Formula	Symmetry	System	Theory	Remark	Result
Pb2HfTiO6	P4/mmm	-	PBE0	-	calculated band gap 4.29 eV
MnCoBi3Sb	Pm	-	DFT (PBEsol)	-	net moment 0.44 μB/atom
TiRuAgAl	F-43m	(110)-oriented surface, slab thickness = 6.6 Å	DFT (PBE)	-	mean distance to the nearest neighbour 2.630 Å; distance between the film's outermost nuclei 4.561 Å; shortest distance between two atoms 2.519 Å
C15b ZrNi5	-	point defect Mo_Zr, 1/4 substitution	DFT (PBE)	-	substitution energy 1.77 eV
Cd2TeSe	P4/mmm	-	PET-OMat-S (machine-learned potential)	-	volume 26.4 Å³/atom
BaSrHf2Se12	-	sheet	DFT (PBEsol)	-	energy of formation -0.88 eV/atom
Sc2AlIn3N6	P2/m	-	r2SCAN meta-GGA	-	calculated band gap 1.44 eV
cubic Laves phase CaAl2	-	point defect O_i^{0}, calculated in a cell of 24 atoms	DFT (PBEsol)	-	largest shift of a host atom 0.168 Å
ordered Ge0.5Si0.5O2	P21	point defect Li_i^{0}, 24-site supercell, all Δμ = 0 relative to the elemental phases	rev-vdW-DF2	doubtful: it includes the strain energy of another functional's geometry	defect formation energy -0.80 eV
Sc3Ga2N5	C2/m	(001) surface, 19.7 Å film	DFT (PBEsol)	-	surface energy 1.91 J/m2
HfZrVN3	P3m1	(11-20)-oriented surface, slab thickness = 4.7 Å	r2SCAN meta-GGA	doubtful: it includes the strain energy of another functional's geometry	surface energy 2.72 J/m2
LaScNb2O8	I-4	-	vdW-DF	-	energy of formation -3.27 eV/atom
ScCdInO4	R3m	(11-20)-oriented surface, slab thickness = 6.8 Å	DFT (PBE)	doubtful: it includes the strain energy of another functional's geometry	surface energy 1.01 J/m2
LiIn2	P-3m1	(0001)-oriented surface, slab thickness = 7.2 Å	PET-OMat-S (machine-learned potential)	-	surface energy 0.62 J/m2
In5AlP6	Pm	-	PET-OMat-S (machine-learned potential)	-	bulk modulus 62 GPa
ordered K0.25Rb0.75H	Pm-3m	-	DFT (PBE)	-	hole mass (harmonic mean over directions) 0.890 m_e; shear modulus (Hill average) 9.58 GPa; Young's modulus (Hill average) 23.08 GPa; highest zone-centre vibration of the computed cell 587.3 cm⁻¹; energy of mixing from RbH and KH in the Fm-3m structure 6.198 meV/atom; Poisson's ratio (Hill average) 0.205